{"formula": "Mo diffusion along the Σ3(111)[1-10] symmetric tilt GB in fcc Rh", "xc": "r²SCAN", "remark": "this method missed its lab check", "Em of the Mo–vacancy complex on Rh sites, ∥ [1-10] [eV]": 1.99, "Em of the Mo–vacancy complex on Rh sites, ∥ [11-2] [eV]": 1.99}